Calculated properties

Task: estimate the ωB97X-D3(BJ) result for the transition state of the gas-phase ligand exchange Zr(N(CH3)2)4 + Si2H6 → ZrH(N(CH3)2)3 + CH3N(CH3)SiH2SiH3 (reaction path with spin multiplicity 1).
Answer: r(Zr–N) for the bond being broken 2.25 angstrom, Mayer bond index of the breaking Zr···N bond 0.42, r(Si–H) for the bond being broken 1.58 angstrom, Mayer bond index of the breaking Si···H bond 0.64, Zr···H separation in the nascent bond 2.19 angstrom and Mayer bond index for the forming Zr-H bond 0.26